Calculations on Ca2ZnWO6 [R3] with HSE06 yield a formation energy of -2.51 eV per atom.